First-principles data

ThCr2Si2-type LaPd2As2
functional: r²SCAN+rVV10
average volume per atom: 19.3 Å3/atom